Computed values

We ran PET-OMat-S (machine-learned potential) on Sn2Ge8S2Te7Se in Pm (remark: doubtful) and found that its energy of mixing from SnGe4SSe4 and SnGe4STe4 in the R3m structure is 3.711 meV/atom.